1. PbSe₅Sr₄ (I4/mmm, tetragonal): r2SCAN meta-GGA hole mass (harmonic mean over directions) 0.246 m_e
2. Co₂Rh₂Ru₃ (C2/m, monoclinic): DFT (PBEsol) volume 12.6 Å³/atom
3. CaCu₂MgP₂ (P3̄m1, trigonal): WC reflectance at 589 nm 46.99 %, refractive index at 589 nm 4.339, extinction coefficient at 589 nm 2.058, refractive index at 193 nm 1.582, extinction coefficient at 193 nm 1.882
4. PdCuIn (P-6m2), on the lattice of AgCuIn: DFT (PBEsol) density of states within about 0.4 eV of the Fermi level 0.359 states/eV per atom
5. Na2UO4 (Pbam), +1.5% shear strain between [100] and [010]: HSE06 hybrid DFT calculated band gap 3.86 eV
6. NbO₁₂Y₆ (R3̄, rhombohedral): MACE-MPA-0 (machine-learned potential) bulk modulus 142 GPa
7. GeS₄Sc₆Sn (C2/m, monoclinic), +2% strain along the [010] axis, no transverse cell relaxation: SevenNet-0 (machine-learned potential) energy relative to the unstrained cell 2.495 meV/atom, uniaxial stress, positive in tension 1.984 GPa
8. GeNiZr (Pnma, orthorhombic), +3% strain along the [100] axis, no transverse cell relaxation: DFT (PBEsol) calculated band gap 0.00 eV
9. Ag2HgGeSSe3 (Cm): HSE06 hybrid DFT formation energy -0.30 eV/atom
10. ordered Sn₀.₅Ge₀.₁₂₅Si₀.₃₇₅ (Cm, monoclinic), +1.6% (001) biaxial strain, out-of-plane dimension fixed: r2SCAN meta-GGA density of states within about 0.2 eV of the Fermi level 0.037 states/eV per atom, energy relative to the unstrained cell 5.801 meV/atom, mean in-plane stress, positive in tension 2.127 GPa
11. Ge₂LaRu₂Sr (P4mm, tetragonal): HISS elastic constant C33 32.89 GPa, elastic constant C44 27.68 GPa, Poisson's ratio (Hill average) 0.199, longitudinal speed of sound in a polycrystal 3.824 km/s, transverse speed of sound in a polycrystal 2.343 km/s, elastic Debye temperature 271.3 K
12. FeO₃Pt (R3̄, rhombohedral): DFT-LDA (remark: not the ground state) magnetic moment 0.00 μB/atom
13. Cd₃Mg₃S₄Se₂ (P3m1, trigonal), at the lattice parameters of Mg₃Zn₃S₄Se₂: DFT (PBEsol) hole mass (harmonic mean over directions) 0.453 m_e
14. Ge₂La₄SSe (Cmmm, orthorhombic): AM05 density of states within about 0.2 eV of the Fermi level 0.299 states/eV per atom
15. AtBa₂NaO₆ (Fm3̄m, cubic), -3.6% strain along the [001] axis, no transverse cell relaxation: HSE06 hybrid DFT calculated band gap 2.99 eV
16. CrMo₂N (P6₃/mmc, hexagonal): WC density of states within about 0.2 eV of the Fermi level 1.106 states/eV per atom, spin polarisation near the Fermi level -10.16 %